Calculated properties

With HSE06 on r2SCAN geometries, we obtain for an O atom (bonded to 1 In, 1 Ga and 1 Zn; to 2 In, 1 Ga and 1 Zn without the defect; 2.91 Å from the defect) at interstitial H (charge -1; as H on metal; nearest metals Ga at 1.6 Å, Ga at 2.5 Å, In at 2.7 Å, Ga at 3.2 Å and Ga at 3.8 Å) in a-InGaZnO₄ at a low density of 5.24 g/cm³ (remark: such values missed their lab check; a learned potential made the glass; usually not the lowest form at this charge) a ¹⁷O quadrupole coupling constant (C_Q) of -3.43 MHz.